Bi<sub>2</sub>Ag<sub>2</sub>Ca (#63) / r²SCAN+rVV10 / formation enthalpy -0.34 eV atom⁻¹
NbCo2Cu (P4/mmm) / r²SCAN / formation enthalpy 0.05 eV atom⁻¹
NbCeN<sub>3</sub> (#11) / r²SCAN / formation enthalpy -1.44 eV atom⁻¹
KPO2F2 (Pnma) / r²SCAN / formation enthalpy -2.70 eV atom⁻¹
CsCmTe<sub>2</sub> (#166) / r²SCAN+rVV10 / formation enthalpy -1.58 eV atom⁻¹
AgPt<sub>2</sub>Ni (#123) / r²SCAN / formation enthalpy -0.08 eV atom⁻¹
MnSc2NpO8 (Cmmm) / r²SCAN+U / formation enthalpy -3.02 eV atom⁻¹
Al<sub>16</sub>Ru<sub>7</sub>Zr<sub>6</sub> (#225) / r²SCAN / formation enthalpy -0.70 eV atom⁻¹
ErPbCsCl<sub>6</sub> (#149) / r²SCAN+rVV10 / formation enthalpy -2.20 eV atom⁻¹
Na3MoBr7 (Cm) / r²SCAN+U+rVV10 / formation enthalpy -1.20 eV atom⁻¹
ScCu8In3 (R3m) / r²SCAN / formation enthalpy -0.17 eV atom⁻¹
Al<sub>3</sub>FeHf<sub>2</sub> (#166) / r²SCAN / formation enthalpy -0.46 eV atom⁻¹